First-principles data

Y3Lu5O4 (yttrium lutetium oxide) (C2, no. 5)
functional: SevenNet-0 (machine-learned potential)
formation energy: -1.97 eV/atom